Computed values

At the HISS level, the (101) surface plane of tetragonal MoCuAl4 intermetallic (space group P4/mmm) (6.7 Å film) shows a computed band gap of 0.00 eV.
At the DFT-HSE06 level, the (11-20) surface of K3Cl2I (space group P-3m1) (11.4 Å film) shows a computed band gap of 4.52 eV.
At the PBEsol+DMFT level, rhombohedral titanium copper silver sulfide Ti3CuAg2S8 (space group R-3m) shows a computed band gap of 0.00 eV.
According to r2SCAN+rVV10, the (001) surface of Pt6Ni5P (space group Immm) (17.2 Å film) has a computed band gap of 0.00 eV.
At the DFT-HSE06 level, a (11-20)-oriented rhombohedral cesium lanthanum telluride CsLaTe2 surface (space group R3m) (7.0 Å film) shows a computed band gap of 1.97 eV.
According to GW (G0W0@HSE06), rhombohedral Mg3ZnGe2O8 (space group R-3m) has a computed band gap of 5.54 eV.
According to HISS, the (0001) surface of Fe6Ga (space group R-3m) (5.7 Å film) has a computed band gap of 0.00 eV.
According to HISS, the (10-10) surface plane of rhombohedral W5Mo3 intermetallic (space group R32) (6.1 Å film) has a computed band gap of 0.00 eV.
According to DFT-PBEsol, a (100)-oriented orthorhombic scandium selenide Sc2Se surface (space group Pnma) (7.2 Å film) has a computed band gap of 0.00 eV.
According to DFT-PBEsol, cubic calcium rhodium boride Ca2Rh6B (space group Fm-3m) has a computed band gap of 0.00 eV.
At the DFT-HSE06 level, a (100)-oriented tetragonal Sn2Si3C2Ge3 surface (space group I-4m2) (5.6 Å film) shows a computed band gap of 0.00 eV.
At the GW (G0W0@r2SCAN) level, orthorhombic AuRhGeS4 (space group Imma) shows a computed band gap of 1.31 eV.
According to DFT-PBEsol, the (10-11) surface plane of rhombohedral WPd4 intermetallic (space group R-3m) (4.8 Å film) has a computed band gap of 0.00 eV.
At the r2SCAN+SOC level, the (100) surface plane of orthorhombic CaYZn4 intermetallic (space group Immm) (6.6 Å film) shows a computed band gap of 0.00 eV.
At the SOGGA level, trigonal Hg8N4I3Cl (space group P-3m1) shows a computed band gap of 0.74 eV.
At the HSEsol level, monoclinic yttrium gallium tin germanide Y3Ga2SnGe (space group Cm) shows a computed band gap of 0.00 eV.
At the DFT (LDA) level, a (11-20)-oriented hexagonal rubidium zinc phosphide RbZnP surface (space group P-6m2) (8.1 Å film) shows a computed band gap of 1.10 eV.
According to BEEF-vdW, a (101) film of Ta4GeSi (about 8 Å thick, with Pb for the outermost Ge) has a computed band gap of 0.00 eV.
At the DFT-PBEsol level, a (110)-oriented monoclinic gold oxide AuO surface (space group P21/c) (10.9 Å film) shows a computed band gap of 0.00 eV.
At the DFT-HSE06 level, cubic gallium iron nitride Ga3FeN4 (space group P-43m) (remark: not the ground state) shows a computed band gap of 2.45 eV.
According to GW (G0W0@PBEsol), monoclinic K2PbGe2Se4 (space group C2/m) has a computed band gap of 1.27 eV.
According to HISS, the (101) surface of HfTi2Al4 (space group I4/mmm) (16.6 Å film) has a computed band gap of 0.00 eV.
According to r2SCAN+SOC, the (110) surface plane of tetragonal Mo8Ru intermetallic (space group I4/mmm) (13.2 Å film) has a computed band gap of 0.00 eV.
At the DFT-PBEsol level, Zr4InBi (space group Cmmm) shows a computed band gap of 0.00 eV.